B3LYP-D4/C-PCM run on intermediate in the aqueous cleavage of the Si-Si bond of Si(SiH3)(OH)2-SiH3 (a cluster model of silicon) by HF, 1 further explicit water, etchant at 1 mol/L, associative path; at this point: adduct finished: distance between the central Si and the leaving Si = 2.352 angstrom, length of the new Si-F bond = 1.780 angstrom, ∠(new bond, bond to LG) = 87 degrees
transition-state theory with Eckart tunneling on ωB97M-V//ωB97X-D3(BJ) run on the gas-phase oxidative addition Ru(C2H5)Cp(CO) + HBr → RuH(C2H5)CpBr(CO) (remark: this method missed its lab check on rates; may be far slower at low pressure) finished: log₁₀ reaction probability per collision (100 °C, high-pressure limit) = -6.9, log₁₀ reaction probability per collision (200 °C, high-pressure limit) = -6.2, log₁₀ reaction probability per collision (300 °C, high-pressure limit) = -5.7, log₁₀ reaction probability per collision (400 °C, high-pressure limit) = -5.3
r2SCAN meta-GGA run on α-aluminum(III) oxide, (Hf_Al + Si_Al) complex, charge 0, atom: Hf with 6 O at 2.02 to 2.17 Å and 1 Si at 2.52 Å, part of the defect finished: ground-state partial charge on hafnium from Bader analysis = 2.39 e
HSE06-D3(BJ)//r2SCAN+rVV10 run on fluorinated m-ZrO2(-111) with 18.0 F/nm², reaction Zr* + F* + Ga(NMe2)3(g) → Zr(NMe2)* + GaF(NMe2)2(g) at a top Zr atom (originally bonded to 6 F; already out on the surface, 6.4 Å from its lattice site), 1.33 nm² cell of a rebuilt version of the surface (remark: not checked against measurements; includes a rearrangement of the surface; the surface has many rebuilt forms, and lower ones may exist; the surface is metastable, as it has a lower form) finished: reaction energy of the ligand uptake step = 0.03 eV
LC-ωPBE-D3(BJ)/SMD//B3LYP-D4 with no outer waters run on the aqueous equilibrium [TeO(OH)2(H2O)] + C2H4O2 ⇌ [Te(C2H3O2)(OH)3(H2O)], ligand, in any protonation state: acetate (remark: not checked against measurements, and ωB97M-V/SMD's mean absolute error on binding constants is 9.3 log units) finished: log K at 25 °C = 0.7
rev-vdW-DF2 run on H2 on the Si-terminated IrSi(011) surface (axes b < a < c) with a precoverage of 15.3 Si per nm², slab cell with a surface area of 1.57 nm² (remark: a stray imaginary mode, so a lower structure may lie near; the layer is metastable) finished: H–H bond length in the adsorbate = 0.75 angstrom
LC-ωPBE-D3(BJ)/SMD//B3LYP-D4 run on cleavage of the Si-P bond of Si(OH)3-PH2 by water in aqueous solution, with phosphorus-doped silicon represented by this cluster, model with 3 extra explicit waters, reacting associatively in pure water (remark: this method missed its lab check; the change with temperature is unreliable) finished: common logarithm of the transition-state theory (TST) rate per bond per second in pure water at 80 °C = -2.8, common logarithm of the transition-state theory (TST) rate per bond per second in pure water at 160 °C = -1.7
r2SCAN ΔSCF on r2SCAN+rVV10 geometries run on bare (001) surface of monoclinic HfO2, N atom (in C4H13N2Si; bonded to 2 C and Si, and to Hf of the surface) of reacted SiH(NMe2)3 (split into C4H13N2Si (on Hf and O) and C2H6N (on Hf)), θ = 0.95 nm⁻² (remark: not checked against measurements; the surface is metastable, as it has a lower form; other products may be lower) finished: ΔBE(N 1s) vs. N bonded to 2 C and Si in SiH(NMe2)3(g) = 0.71 eV, N 1s core-level shift in the initial-state approximation, referenced to N bonded to 2 C and Si in gaseous HSi(NMe2)3 = 2.08 eV, core-hole screening contribution to the nitrogen 1s shift relative to N bonded to 2 C and Si in gaseous SiH(NMe2)3 = -1.37 eV
DD-r2SCAN run on 2H-MoS2 [P63/mmc], N on S's site, net spin 1 μB at charge 0 and 0 μB at charge -1 finished: (0/1-) CTL above the VBM = 0.26 eV, (0/1-) CTL below the CBM = 1.11 eV
r2SCAN+rVV10 run on standard-density a-SiO2 network prepared by the bond-switch technique, reaction Si-O + HBr → Si-Br + H-O of one molecule with one Si-O bond, single typical site: bond length 1.6 Å, Si under attack with 4 O neighbors, departing O with 2 Si neighbors and a bond angle of 147° (remark: the glass is a bond-switching model; the attacked bond doesn't fully break) finished: zero-point contribution to the energy of reaction (referenced to the isolated molecule and pristine glass) = 0.15 eV
ωB97M-V//ωB97X-D3(BJ) run on the gas-phase protolysis W(OH)Cl4 + H2O → W(OH)2Cl3 + HCl finished: Eckart κ(T) for the highest transition state at T = 100 °C = 1.2, Eckart κ(T) for the highest transition state at T = 200 °C = 1.1, Eckart κ(T) for the highest transition state at T = 300 °C = 1.1, Eckart κ(T) for the highest transition state at T = 400 °C = 1.1
r2SCAN meta-GGA run on amorphous InZnO_x (In/Zn = 2/1), O atom (bonded to 5 In; to 4 In without the defect; 2.58 Å from the defect) at interstitial H (charge -1; as H on metal; nearest metals In at 2.0 Å, In at 2.1 Å, In at 2.8 Å, In at 3.0 Å and Zn at 3.0 Å) (remark: not checked against measurements; a learned potential made the glass; usually not the lowest form at this charge; includes a lasting rearrangement of the glass; without the cell's charged background, about 0.2 eV higher per unit of positive charge; with the core hole its sign may differ) finished: initial-state O 1s binding energy relative to the average for oxygen in the defect-free film = 0.31 eV, O 1s BE shift (initial state only, same atom, defective minus pristine) = 0.15 eV
HSE06 on r2SCAN+rVV10 geometries run on AbC BcA stacking configuration of the parallel MgBr2-on-SnSe2 bilayer, stacking listed bottom to top, anions in uppercase, layers strained to a common in-plane lattice constant (remark: not checked against measurements) finished: VBM with respect to the top-side vacuum level (at 0.25 of the way from Γ to M) = -6.463 eV, layer-resolved VBM weight (layer 1, numbered bottom to top) = 100 %, layer-resolved VBM weight (layer 2, numbered bottom to top) = 0.00 %, M-valley conduction band edge Ec relative to the vacuum level on the upper side = -5.000 eV, CBM weight on layer 1 from the bottom = 100 %, CBM weight on layer 2 from the bottom = 0.00 %
HSE06 hybrid DFT run on O dangling bond (backed by one Si) with Cl in place of the O near the interface of SiO2 on Si0.75Ge0.25(001) strained to Si, d_int = 5.4 Å (in a-SiO2, from interface #1) (remark: one site in one model) finished: net magnetic moment (spin only) in charge state 0 = 0.00 Bohr magnetons, shortest bond distance from the Cl atom, to a neighbouring Si, charge state 0 = 2.029 angstrom, intrinsic atomic orbital (IAO) partial charge of Cl in charge state 0 = -0.31 e
LDA on r2SCAN+rVV10 geometries run on free-standing (101) slab of tetragonal (P42/nmc) ZrO2 with 6 cation layers, bare, 1 Ta_Zr + 1 N_O per 45 Å² cell in the top cation layer, hkl on a = 3.6, b = 3.6, c = 5.2 Å (remark: the same calculation in r2SCAN+rVV10 missed its lab check) finished: ΔE_seg from the slab center, negative if favorable = -0.272 eV per Ta
r2SCAN with HSE06 band edges + a polaron self-interaction correction run on wurtzite BeO [P63mc], Sr on Be's site, in the growth that favours it most, with chemical potentials relative to the elements of -0.1 eV for Sr and -0.05 eV for Be (remark: not converged with the cell's size; not checked against measurements) finished: formation energy in the +1 charge state with the Fermi level at the valence band maximum = 4.21 eV
PBEsol on HSE06 geometries run on w-aluminium nitride, (Be_Al + Ge_Al) complex, charge +1, spin 1/2, about C1 symmetry, nucleus: Al with 4 N at 1.86 to 1.90 Å, 1.89 Å from the atom with the most spin finished: quadrupole coupling constant CQ(²⁷Al) = 4.44 MHz, atomic spin population (Voronoi partitioning) = 0.000 electrons
PBEsol on r2SCAN geometries run on cubic hafnium(III) nitride [Fm-3m], Y_Hf, element-rich limits at μi = μi(pure element) or where a vacancy formation energy reaches zero, other compounds neglected (remark: not checked against measurements) finished: heat of solution of bulk yttrium at the Hf-rich limit = -0.31 eV, heat of solution of bulk yttrium at the N-rich limit = -2.21 eV
PBEsol ΔSCF on r2SCAN+rVV10 geometries run on uncovered (110) face of molybdenum, F atom (bonded to C, and to Mo of the surface; F-C 1.45 Å, F-surface Mo 2.34 Å; one of 2 alike) of intact adsorbed hexafluorobutadiene, θ = 0.89 nm⁻² (remark: not checked against measurements; at best metastable, as a reacted form is lower) finished: ΔEB(F 1s) + Φ(adsorbate-free surface), relative to gaseous C4F6 F bonded to C at 1.31 Å = -4.13 eV
GGA-PBEsol run on BaTiO3 perovskite (1 In replacing Ti, 1 H interstitial, 8-f.u. cell), stress-free P1 cell, most stable ordering found, pseudocubic frame with a ≤ b ≤ c, single-domain state at 0 K, strain held fixed (remark: the same calculation in r2SCAN+rVV10 missed its lab check; functionals disagree over twofold along one direction; the cell is polar, so this may be a frozen ferroelectric's response) finished: average static permittivity ⟨εs⟩ = 44.6, zero-frequency relative permittivity along a = 65.1, static dielectric constant along b = 41.9, static permittivity εc = 26.8
optB88-vdW//rev-vdW-DF2 run on the reaction AlH(CH3)2* → Al(CH3)2* + H* on Al-terminated RuAl(100) precovered with 2.5 Me-amd per nm², 1.61 nm² cell, Me-amd: N,N'-dimethylacetamidinate (remark: this method puts whole depositions too far uphill) finished: reaction energy at infinite separation of the adsorbed species = 0.59 eV
ωB97M-V//ωB97X-D3(BJ) run on gas-phase dissociative ionization e⁻ + ZrPh(OMe)3 → ZrPh(OMe)2⁺ (rearranged) + OCH3 + 2 e⁻ (remark: not checked against measurements) finished: Eth (thermochemical, 0 K) = 10.63 eV
G0W0@r2SCAN + r2SCAN relaxation energies run on beta-trisilicon tetranitride, Ta_Si (remark: spin-orbit coupling matters here, and is left out; less sure for a partly filled d or f shell; an unsure finite-size correction; the host's gap may be too narrow; not converged with the cell's size; not checked against measurements) finished: (1-/3-) CTL above the VBM = 5.18 eV
r2SCAN+rVV10 with HSE06 band edges run on cubic ordered AlSb0.75As0.25 [P-43m], Re_Al, ordered phase of the alloy (remark: a charge may not be stable) finished: upper limit of the stable charge-state range = 2 e, lowest stable defect charge state = -1 e